Simulation summary

Task: estimate the AFQMC on cohesion (against r²SCAN) result for As2MgO6 (P-31m, no. 162).
Answer: auxiliary-field quantum Monte Carlo correction to the cohesive energy 0.05 eV/atom

Q: What does AFQMC on cohesion (against r²SCAN) give for AsO5Sb (C2/c, no. 15)?
A: The auxiliary-field quantum Monte Carlo correction to the cohesive energy is 0.00 eV/atom.